PET-OMAD-S+D3(BJ) (machine-learned potential) predicts that triclinic ordered Mg0.5Hg0.5SnAs1.5P0.5 (No. 1) has an atomic volume of 26.1 Å3/atom.
HSE06 hybrid DFT predicts that ZrSi3CGe3 (Amm2) has an atomic volume of 16.4 Å3/atom.
PET-OMAD-S (machine-learned potential) predicts that orthorhombic ordered Zn0.5Hg0.5S0.5Te0.5 (No. 25) has an atomic volume of 26.2 Å3/atom.
MACE-MPA-0 (machine-learned potential) predicts that CdIn4P4Se (R3m) has an atomic volume of 27.2 Å3/atom.